Calculated properties

Formula & Symmetry & Case & Functional & Remark & Result \\
\hline
clinopyroxene MgGeO3 & C2/c & +1.5% uniaxial strain along [001] & DFT (PBE) & - & distance from O to its farthest first-shell neighbor 1.841 Å; mean lateral strain ε$_{lat}$ -0.341 % \\
CrPdOSe & No. 6 & -1.5% uniaxial strain along [100] & DFT (LDA) & - & distance from O to its farthest first-shell neighbor 2.033 Å; mean lateral strain ε$_{lat}$ 0.326 % \\
CdZn$_2$O$_3$ & No. 36 & +2% biaxial strain in the (001) plane & DFT (PBE) & - & distance from O to its farthest first-shell neighbor 2.263 Å; lattice strain perpendicular to the (001) planes -2.132 % \\
ZrHfSiO6 & P2 & at 2 GPa & DFT (PBEsol) & - & distance from O to its farthest first-shell neighbor 1.939 Å; ΔV/V -2.370 % \\
ordered Hf$_{0.25}$Zr$_{0.75}$O$_2$ & No. 25 & -1.2% uniaxial strain along [001] & DFT (PBEsol) & - & distance from O to its farthest first-shell neighbor 2.585 Å; mean lateral strain ε$_{lat}$ 0.139 % \\
Li2TeO3 & Cc & +0.5% biaxial strain in the (100) plane & DFT (LDA) & - & distance from O to its farthest first-shell neighbor 2.234 Å; lattice strain perpendicular to the (100) planes -0.404 % \\
ZnSiO$_3$ (zinc metasilicate) & No. 72 & -1.5% biaxial strain in the (001) plane & DFT (PBE) & - & distance from O to its farthest first-shell neighbor 1.641 Å; lattice strain perpendicular to the (001) planes 1.210 % \\
ordered Mg$_{0.25}$Zn$_{0.75}$O & No. 25 & - & DFT (PBEsol) & - & distance from O to its farthest first-shell neighbor 1.982 Å \\
TaNbO5 & C2/m & at 4 GPa & DFT (r2SCAN) & - & distance from O to its farthest first-shell neighbor 2.161 Å; ΔV/V -1.719 % \\
HfSnGe$_2$O$_8$ & No. 35 & +1.2% biaxial strain in the (010) plane & DFT (PBEsol) & - & distance from O to its farthest first-shell neighbor 2.095 Å; lattice strain perpendicular to the (010) planes -0.359 % \\
ordered Hf$_{0.5}$Ti$_{0.5}$O$_2$ & No. 59 & at 4 GPa & DFT (PBEsol) & - & distance from O to its farthest first-shell neighbor 2.006 Å; ΔV/V -2.026 % \\
natrite (sodium carbonate) & - & +0.75% biaxial strain in the (001) plane & DFT (PBE) & - & distance from O to its farthest first-shell neighbor 1.303 Å; lattice strain perpendicular to the (001) planes -0.717 % \\
KLaTi$_2$O$_6$ & No. 38 & at 2 GPa & DFT (PBE) & - & distance from O to its farthest first-shell neighbor 2.032 Å; ΔV/V -1.547 % \\
NaAgH2O2 & Pma2 & -1.2% biaxial strain in the (010) plane & DFT (PBEsol) & - & distance from O to its farthest first-shell neighbor 0.989 Å; lattice strain perpendicular to the (010) planes 1.064 % \\
ZrSi$_2$O$_6$ & No. 21 & at 4.5 GPa & DFT (r2SCAN) & - & distance from O to its farthest first-shell neighbor 1.605 Å; ΔV/V -4.275 % \\
LiNbO3-type zinc metagermanate & No. 161 & +2% biaxial strain in the (10-10) plane, other dimensions held & DFT (PBE) & doubtful & distance from O to its farthest first-shell neighbor 2.049 Å \\
Y$_2$ScNbO$_7$ & No. 8 & -2.4% biaxial strain in the (010) plane & DFT (PBE) & - & distance from O to its farthest first-shell neighbor 2.331 Å; lattice strain perpendicular to the (010) planes 3.174 % \\
LaYAl$_2$O$_6$ & No. 44 & +1.5% biaxial strain in the (001) plane & DFT (PBE) & - & distance from O to its farthest first-shell neighbor 1.979 Å; lattice strain perpendicular to the (001) planes -0.804 % \\
VTiNbO$_6$ & No. 8 & +1.5% biaxial strain in the (001) plane & DFT (PBE) & - & distance from O to its farthest first-shell neighbor 2.190 Å; lattice strain perpendicular to the (001) planes -1.784 % \\
Ru$_3$IrO$_8$ & No. 65 & - & DFT (r2SCAN) & doubtful & distance from O to its farthest first-shell neighbor 2.003 Å \\
orthorhombic tridymite (silica) & No. 20 & -1% biaxial strain in the (001) plane & DFT (PBE) & - & distance from O to its farthest first-shell neighbor 1.637 Å; lattice strain perpendicular to the (001) planes -0.028 % \\
monoclinic NaCo5O3F5 & No. 8 & -3% strain applied along the [010] axis & DFT (PBE) & not the ground state & distance from O to its farthest first-shell neighbor 2.028 Å; mean lateral strain ε$_{lat}$ 0.879 % \\
MgBi$_2$O$_5$ & No. 63 & at 3 GPa & DFT (PBEsol) & - & distance from O to its farthest first-shell neighbor 2.465 Å; ΔV/V -2.806 % \\
WTi3O8 & C222 & +3% biaxial strain in the (010) plane & DFT (PBEsol) & - & distance from O to its farthest first-shell neighbor 2.079 Å; lattice strain perpendicular to the (010) planes -4.511 % \\
H$_2$SeO$_4$ & No. 19 & - & r²SCAN+D3(BJ) & - & distance from O to its farthest first-shell neighbor 1.624 Å \\
GeSiO4 & P21 & -3% uniaxial strain along [100] & DFT (PBEsol) & - & distance from O to its farthest first-shell neighbor 1.754 Å; mean lateral strain ε$_{lat}$ 0.093 % \\
BaCaTi$_2$O$_6$ & No. 25 & +3% uniaxial strain along [010] & DFT (r2SCAN) & - & distance from O to its farthest first-shell neighbor 2.082 Å; mean lateral strain ε$_{lat}$ -1.068 % \\
Na$_2$TaNbO$_6$ & No. 25 & at 6 GPa & DFT (r2SCAN) & - & distance from O to its farthest first-shell neighbor 2.050 Å; ΔV/V -3.140 % \\
In$_2$GeSiO$_7$ & No. 8 & +1.5% uniaxial strain along [100] & DFT (PBEsol) & - & distance from O to its farthest first-shell neighbor 1.757 Å; mean lateral strain ε$_{lat}$ -0.479 % \\
M'-yttrium tantalate & No. 13 & +2% biaxial strain in the (100) plane & DFT (PBEsol) & - & distance from O to its farthest first-shell neighbor 1.995 Å; lattice strain perpendicular to the (100) planes -1.353 % \\
orthorhombic barium titanate & - & -1.2% biaxial strain in the (001) plane & DFT (PBEsol) & - & distance from O to its farthest first-shell neighbor 1.964 Å; lattice strain perpendicular to the (001) planes 0.659 % \\
TiWO$_5$ & No. 38 & -2.4% biaxial strain in the (001) plane & DFT (r2SCAN) & - & distance from O to its farthest first-shell neighbor 2.070 Å; lattice strain perpendicular to the (001) planes 2.085 % \\